First-principles data

With r²SCAN, we obtain for C on O's site next to Mg on Al's site in alpha-Al2O3 (R-3c) (charge +1, C1 symmetry) a ⟨d(C–O)⟩ over 2 O neighbors of the defect C of 1.571 Å, a shortest Mg–O bond length at the defect of 1.873 Å and a total spin magnetic moment of 0 Bohr magnetons.
With LAK ΔSCF on r²SCAN geometries, we obtain for a Pt atom (bonded to 1 O at 2.12 Å and 9 Pt at 2.74 to 2.86 Å; in the electrode's outer plane) in a stack of monoclinic HfO2(010) between Pt(111) electrodes (remark: atoms' shifts narrowly missed their lab check; one small model of the interface) a Pt 4f CLS vs. mean BE inside the electrode of 0.42 eV.
Calculations on a Sb-on-Zn substitution (Sb_Zn) in B4 ZnO (lowest formation energy configuration for each q) with HSE (remark: not checked against measurements) yield a V_rel (q = +1, E_F = VBM) of 11.6 Å3, a relaxation volume in charge state +1 with the Fermi level at the conduction band minimum of 14.2 Å3, a strain derivative of the defect formation energy, dE_f/dε, for biaxial tension in the (001) plane, q = +1, E_F at the VBM of -101 meV/%, a rate of change of the formation energy with uniaxial-stress tensile strain along [100], q = +1, Fermi energy at the valence band edge, lowest value over orientations of -58 meV/% and a formation energy change per unit tensile strain under [100] uniaxial stress, highest value over orientations, q = +1, E_F at the valence band maximum of -13 meV/%.
Calculations on Co(acac)2 adsorbed on Al/Co-terminated CoAl(110) (acac: acetylacetonate) with optB88-vdW//rev-vdW-DF2 (remark: the same calculation in rev-vdW-DF2 missed its lab check) yield an energy of adsorption (negative = exothermic) of -2.57 eV and an E_form using solid Co and CH4, H2O and H2 gases as references of 8.38 eV.
With r²SCAN+rVV10, we obtain for polar orthorhombic (Pca21) ZrO2 with Dy on 6.25% of the cation sites and compensating vacancies on 1.56% of the O sites (stress-free, one quasi-random Zr30Dy2O63 cell) (remark: not checked against measurements) an ε_∞ (mean) of 4.98.
With optB88-vdW//rev-vdW-DF2, we obtain for a layer of adsorbed (CH3)3CN on β-Mo2N(001) with mixed Mo/N termination (supercell area of 1.62 nm²) (remark: not checked against measurements; the surface itself rearranges; a forced packing, past saturation) a ΔE_f per adsorbate at θ = 4.9 nm⁻² (ref. CH4(g), NH3(g), H2(g)) of 2.76 eV and a ΔE_f per adsorbate at θ = 5.6 nm⁻² (ref. CH4(g), NH3(g), H2(g)) of 3.40 eV.
With HSE06 on r²SCAN geometries, we obtain for an In atom (bonded to 6 O; 3.14 Å from the defect) at interstitial H (charge -1; as a hydroxyl; nearest metals In at 2.4 Å, In at 2.5 Å, In at 2.6 Å, In at 2.9 Å and In at 3.1 Å) in a-In–Ga–Zn–O with cation ratio In:Ga:Zn = 10:1:1 (remark: such values missed their lab check, which had only other elements; a learned potential made the glass; it may ionize in a larger cell; metals trap two of the electrons, and in HSE06 such forms are almost never as stable as charge +1) a ¹¹⁵In quadrupolar coupling constant C_Q of -128 MHz.
With LAK on r²SCAN geometries, we obtain for an O atom (bonded to 3 Ga; 2.69 Å from the defect) at an O vacancy holding one H (charge +1; as H on metal; the missing O was bonded to 2 Ga and 2 Zn; nearest metals Ga at 1.9 Å, Zn at 2.0 Å, Zn at 2.3 Å, Ga at 2.4 Å and Ga at 3.2 Å) in amorphous Ga-Zn oxide (Ga:Zn = 5:1) (remark: such values missed their lab check; a learned potential made the glass) a ¹⁷O quadrupolar coupling constant C_Q of 5.97 MHz.
With transition-state theory on optB88-vdW//r²SCAN+rVV10, we obtain for MoCl5 adsorbed on a full inhibitor layer of bis(dimethylamino)dimethylsilane (bound by SiMe2(NMe2)2 → SiC6H17N2* + ½ H2; 1.2 per nm²) on clean (111) facet of Pt (surface cell area 1.67 nm²) (remark: not checked against measurements; its electronic state is in doubt; with estimated vibrations) an Arrhenius desorption activation energy of the intact molecule at 400 °C of 2.98 eV, a log10 of the rate constant for non-dissociative desorption in s⁻¹ at 250 °C of -10.6, a log10 of the rate constant for non-dissociative desorption in s⁻¹ at 400 °C of -4.2 and a log10 of the rate constant for non-dissociative desorption in s⁻¹ at 550 °C of -0.1.
With harmonic transition-state theory on r²SCAN+rVV10//rev-vdW-DF2, we obtain for SiClF2* decomposition to SiF2* + Cl* on the Si termination of C49-TiSi2(021) in the a < c < b cell setting (remark: the same calculation in rev-vdW-DF2 missed its lab check on barriers; no saddle was found on the path) a log10 k_fwd (s⁻¹) at 200 °C of 7.7, a log10 k_fwd (s⁻¹) at 300 °C of 8.8, a log10 k_fwd (s⁻¹) at 400 °C of 9.5 and a log10 k_b (s⁻¹ per site, unit coverages) at 300 °C of 4.6.
Calculations on one hydrogen atom introduced into the amorphous Ru50Ta50 structure (one cell, most stable site, distances to neighboring Ta atoms 1.95, 1.98, 1.99 and 2.03 Å, without ZPE correction) with r²SCAN (remark: this method missed its lab check on diffusion barriers; a learned potential made the glass) yield an absorption energy per atom at the most stable site relative to H2 gas of -0.23 eV.
Calculations on the reaction O-H* + MoOCl4 → O-MoCl4(OH)* (addition across a double bond) on α-cristobalite SiO2(101) with 4.9 single silanols per nm² (1.63 nm² cell) with rev-vdW-DF2//r²SCAN+rVV10 (remark: not checked against measurements) yield a reactant adsorption energy (negative if bound) of -0.76 eV and a ΔE_rxn from the separated reactants to the product of -0.30 eV.
With r²SCAN-D4//ωB97X-D3(BJ), we obtain for gas-phase negative ion formation via e⁻ + GeOF2 → GeF2 + O⁻ (remark: not checked against measurements) an E_th (thermochemical, 0 K) of 1.57 eV.
Calculations on a Ga atom (neighbours O at 1.89, 1.89, 1.98 and 2.09 Å; H at 1.60 Å; nearest metal Ga at 2.85 Å; 1.6 Å from the defect) at an O vacancy holding one H (charge -1; as H on metal; the missing O was bonded to 3 Ga; nearest metals Ga at 1.7 Å, Ga at 1.8 Å, Ga at 2.5 Å, Ga at 3.0 Å and Ga at 3.7 Å) in amorphous Ga2O3 (a-Ga2O3) with r²SCAN ΔSCF (remark: not checked against measurements; a learned potential made the glass; metals trap two of the electrons, and in HSE06 such forms are almost never as stable as charge +1; without the cell's charged background, about 0.2 eV higher per unit of positive charge) yield a Ga 2p core-level binding energy shift relative to the Ga average in the defect-free film of -0.14 eV.
Calculations on gaseous BH(NCO) (name: hydrido(isocyanato)boron) with ωB97M-V//ωB97X-D3(BJ) (remark: not checked against measurements) yield an adiabatic ionization energy (AIE) of 6.83 eV.
With r²SCAN+rVV10, we obtain for a single N2 molecule on freestanding graphene with a pore formed by removing one six-carbon ring and substituting O for the 6 edge atoms a zero-point vibrational energy (ZPVE) correction at the penetration transition state, referenced to the free gas of 0.042 eV.
Calculations on the aqueous conversion of [CoBr(H2O)5]⁺ (octahedral, quartet) to [CoBr(H2O)4]⁺ (trigonal bipyramidal, quartet) (liquid water as the balancing species) with LC-ωPBE-D3(BJ)/SMD//B3LYP-D4 with no outer waters (remark: not checked against measurements) yield a ΔG⦵ at 25 °C of 6.0 kJ mol⁻¹.
With r²SCAN+rVV10, we obtain for polar orthorhombic (Pca21) HfO2 with In on 12.5% of the cation sites and Nb on 12.5% of the cation sites (stress-free, one quasi-random Hf24In4Nb4O64 cell, uniform polarization reversal with oxygen crossing the cation planes, through Pbcm) a saddle-point volume per cation site of 32.42 Å3 and a computed E_g (at the transition state) of 3.54 eV.
With r²SCAN+rVV10//rev-vdW-DF2, we obtain for the loss of one H atom from adsorbed CH2 to the Rh(211) surface, leaving CH* and H* (remark: not checked against measurements; the slab's lower magnetic state isn't used) a ΔE_rxn (species adsorbed separately) of -0.70 eV.
With ωB97M-V//ωB97X-D3(BJ), we obtain for the gas-phase dissociation CuH(acac) → CuH + acac (acac: acetylacetonato) (remark: not checked against measurements) a D_0 of 2.52 eV.
Calculations on the reaction Ru(cyclo[C(CHCH3)CHCHCHCH])(dmpd)* → Ru(dmpd)* + cyclo[C(CHCH3)CHCHCHCH]* on Ru(10-11) (dmpd: 2,4-dimethylpentadienyl) with rev-vdW-DF2 (remark: this method missed its lab check; close to its periodic image, so may depend on the cell's size; the barrier may be too low, as DFT didn't follow the whole path; the saddle is mainly another motion than the bond's breaking) yield an activation energy from the adsorbed reactant of 0.37 eV.
Calculations on the etch step (*N)2(*NH)ZrF + HF(g) → (*N)2ZrF2···*NH2 (HF adding across the Zr-N back bond (to *NH); Zr in place of the reacting Si atom; the site also has a dative bond to *NH) on β-Si3N4(0001) with surface group densities of 6.0 nm⁻² for NH2 and 6.0 nm⁻² for NH (cell area 1.50 nm²) with HSE06-D3(BJ)//r²SCAN+rVV10 yield a computed E_g of the thin slab before reaction, surface states included of 4.34 eV, an E_HOMO (slab, before reaction, vs. vacuum) of -5.15 eV, a pre-reaction lowest unoccupied energy level of the slab with respect to vacuum of -0.80 eV, a computed HOMO–LUMO gap of the thin slab at the transition state, including surface states of 4.38 eV and a computed energy gap E_g of the thin slab with its surface states after reaction, before product desorption of 4.49 eV.
Calculations on a Pt interstitial defect (Pt_i) in sinoite (Si2ON2) with r²SCAN with HSE06 band edges (remark: a lower state may be missing; spin-orbit coupling matters here, and is left out; less sure for a partly filled d or f shell; an unsure finite-size correction; the host's gap may be too narrow) yield a (+2/+1) double donor level above the valence band of 1.42 eV and a (+2/+1) double donor level below the conduction band of 5.20 eV.
With RPBE//rev-vdW-DF2, we obtain for the SiHN(CH3)2* → SiN(CH3)2* + H* step on the Si-terminated PtSi(011) slab (axes b < a < c) an activation energy from the adsorbed reactant of 0.57 eV.